Calculated properties

| Crystal | Case | Method | Remark | Result |
|---|---|---|---|---|
| CsCl-type RuSi(110) (Ru/Si-terminated) with an atomic N adlayer | slab cell with a surface area of 0.97 nm² | r2SCAN+rVV10//rev-vdW-DF2 | not checked against measurements; the surface itself rearranges | mean formation energy per adsorbate at 6.2 per nm², against N₂(g) -0.16 eV; mean formation energy per adsorbate at 8.2 per nm², against N₂(g) -0.13 eV; mean formation energy per adsorbate at 12.3 per nm², against N₂(g) -0.05 eV; mean formation energy per adsorbate at 14.4 per nm², against N₂(g) 0.08 eV; mean formation energy per adsorbate at 16.5 per nm², against N₂(g) 0.16 eV |
| single adatom of Cu on the Ta(110) substrate capped with one pseudomorphic Mo layer | - | GGA-PBEsol | the same calculation in r2SCAN+rVV10 missed its lab check on metal adatoms; the added element's arrangement is assumed | E_b of the adatom relative to the free atom (negative = bound) -3.596 eV |
| regular In-O bonding site near the all-amorphous interface of Al₂O₃ on InGaZnO₄ | 3.3 Å into the amorphous InGaZnO4 from interface 2, total charge 0, reaction: In-O + H2 → In-H + H-O | HSE | one path at one site in one model; may include a change elsewhere in the stack; the products have a lower arrangement; not checked against measurements | final-state energy relative to the isolated neutral site and gas-phase H₂ 1.02 eV |
| hydrogen interstitial (H_i) in amorphous In-Zn oxide with In:Zn = 2:1 | site average | HSE06 (relaxed in HSE06) | a learned potential made the glass; not checked against measurements; in r2SCAN it would probably ionise first at some sites; a larger cell would probably lower r2SCAN's barrier at some sites | lowest single-jump barrier, M–H → M′–H, charge -1 0.97 eV |
| Si(100)-2×1 surface saturated with H–Si–Si–OH dimers, all oriented the same way within a row | B atom (bonded to 3 F, and to O of the surface) of intact adsorbed BF3, adsorption density 0.85 nm⁻² | r2SCAN ΔSCF on r2SCAN+rVV10 geometries | not checked against measurements | boron 1s core-electron binding energy shift (ΔCEBE) from B bonded to 3 F in gaseous BF₃ -3.83 eV; initial-state part of BE(B 1s) − BE(1s of B bonded to 3 F in BF₃ gas) -1.26 eV; B 1s final-state shift (screening part only) vs. B bonded to 3 F in BF₃(g) -2.57 eV |
| amorphous HfO₂ surface at a coverage of 6.7 OH per nm² | C atom (bonded to 3 H and Si; one of 3 alike) of intact adsorbed trimethyl(pyrrolidino)silane, adsorption density 0.84 nm⁻² | r2SCAN ΔSCF on r2SCAN+rVV10 geometries | not checked against measurements; one small patch, and a learned potential made the glass | core-level C 1s binding-energy shift (relative to C bonded to 3 H and Si in gaseous SiMe3(NC4H8)) -0.55 eV; initial-state part of the C 1s shift (relative to C bonded to 3 H and Si in gaseous SiMe3(NC4H8)) 0.37 eV; final-state (screening) part of the C 1s shift (relative to C bonded to 3 H and Si in gaseous SiMe3(NC4H8)) -0.92 eV |
| 4H-silicon carbide | magnesium on the silicon site, 4H polytype, charge +1, spin 3/2, on the quasi-cubic site of Si, about C3v symmetry, nucleus: C with 4 Si at 1.88 to 1.90 Å, 2.91 Å from the atom with the most spin, mean of 6 alike | DD-PBE0 on HSE06 geometries | - | ¹³C Fermi contact term a 3.06 MHz; dipolar part of the ¹³C hyperfine interaction, (A∥ − A_iso)/2 2.36 MHz; Voronoi spin population of the atom 0.067 electrons |
| gaseous Ge2H4 | name: digermene | binary-encounter-Bethe (BEB) theory on Hartree-Fock orbitals with an ωB97M-V threshold | not checked against measurements | electron collisional ionisation rate coefficient in a Maxwellian plasma with kT_e = 2 eV 8.8e-16 m³/s; electron collisional ionisation rate coefficient in a Maxwellian plasma with kT_e = 3 eV 4.9e-15 m³/s; electron collisional ionisation rate coefficient in a Maxwellian plasma with kT_e = 5 eV 2.3e-14 m³/s; electron collisional ionisation rate coefficient in a Maxwellian plasma with kT_e = 10 eV 9e-14 m³/s |
| O monovacancy close to the am-Al₂O₃/beta-Ga₂O₃(2̄01) heterointerface | 1.4 Å into the amorphous Al2O3 from interface 1, total charge +1, reaction: H in the O vacancy → the vacancy + H on a nearby anion | r2SCAN + harmonic transition-state theory | one path at one site in one model; only H's modes are counted; no tunnelling; not checked against measurements | factor by which the forward reaction is faster with hydrogen than with deuterium at 125 °C 1.7; factor by which the forward reaction is faster with hydrogen than with deuterium at 400 °C 1.5 |
| gas-phase dissociative ionization e⁻ + GaMe2(NMe2) → GaMe(NMe2) + CH3⁺ + 2 e⁻ | - | CCSD(T)//ωB97X-D3(BJ) | not checked against measurements | thermochemical threshold at 0 K 13.12 eV |
| indium gallium oxide (amorphous, 3 In per 1 Ga) | O atom (bonded to 4 In; 3.52 Å from the defect) at an O vacancy (charge +2; the missing O was bonded to 1 In and 2 Ga; nearest metals Ga at 2.1 Å, In at 2.3 Å, Ga at 2.8 Å, In at 3.4 Å and Ga at 3.4 Å) | r²SCAN | not checked against measurements; a learned potential made the glass; includes a lasting rearrangement of the glass; without the cell's charged background, about 0.2 eV higher per unit of positive charge; with the core hole its sign may differ | initial-state O 1s binding energy relative to the average for oxygen in the defect-free film 0.30 eV; O 1s binding energy shift without final-state effects, relative to the same atom in the absence of the defect 0.39 eV |
| GaN (wurtzite) | (0001) thin film under -3% biaxial strain | r²SCAN | not checked against measurements | electromechanical coupling coefficient k_t² 0.4 % |
| the gas-phase reaction WO2HCl → WO2 + HCl | - | ωB97M(2)//PBE0-D3(BJ) | not checked against measurements | reaction enthalpy change, ΔH_rxn (298 K) 372.3 kJ/mol |
| gas-phase reaction GeH3Ph → GeH3 + Ph | - | PBE0-D3(BJ) | not checked against measurements | bond-breaking enthalpy at 298 K 353.6 kJ/mol; ΔS of reaction at T = 298 K and p = 1 bar 156 J/(mol K) |
| (101) face of alpha-cristobalite SiO₂ carrying 4.9 hydroxyls per square nanometre as single silanols | C atom (in C16H36MgN4; bonded to 3 H and C; C-C 1.50 Å; one of 2 alike) of reacted bis(N,N'-diisopropylacetamidinato)magnesium (turned into C16H36MgN4 (with H2 from the slab, on O)), adsorption density 0.61 nm⁻² | r2SCAN ΔSCF on r2SCAN+rVV10 geometries | not checked against measurements; other products may be lower | core-level C 1s binding-energy shift (relative to C bonded to 3 H and C in gaseous Mg(iPr-amd)2, 1.51 Å from its heavy neighbour) 1.11 eV; initial-state part of the C 1s shift (relative to C bonded to 3 H and C in gaseous Mg(iPr-amd)2, 1.51 Å from its heavy neighbour) 1.56 eV; final-state (screening) part of the C 1s shift (relative to C bonded to 3 H and C in gaseous Mg(iPr-amd)2, 1.51 Å from its heavy neighbour) -0.45 eV |
| amorphous-phase Ga₂O₃ | Ga atom (bonded to 5 O; to 6 O without the defect; 2.08 Å from the defect) at an O vacancy (charge +2; the missing O was bonded to 4 Ga; nearest metals Ga at 1.9 Å, Ga at 2.1 Å, Ga at 2.4 Å, Ga at 2.6 Å and Ga at 3.1 Å) | LAK on r2SCAN geometries | such values missed their lab check; a learned potential made the glass | ⁷¹Ga NMR quadrupolar coupling parameter C_Q -17.3 MHz |